{"formula": "Rb2BiNpO6", "sg": "Fm-3m", "case": "237Np Mössbauer spectrum", "xc": "r2SCAN", "isomer shift against NpAl2 (Np) [mm/s]": -79, "quadrupole coupling (Np) [mm/s]": 0.00}